Simulation summary

Compound; Space group; Case; Functional; Remark; Energy relative to the Pm order with 50% unlike pairs [meV/atom]
ordered MoS1.25Se0.75; Pm, no. 6; Pm ordered phase, 55% dissimilar pairs; HSE; doubtful: it includes the strain energy of another functional's geometry; 0.014
ordered SnS1.25Se0.75; Pm, no. 6; Pm ordered phase, 46% dissimilar pairs; DFT-LDA; doubtful: it includes the strain energy of another functional's geometry; 0.947